(110)-oriented cubic K₃Sb surface, t_film = 14.5 Å by MACE-MPA-0 (machine-learned potential) → surface energy 0.2 J/m²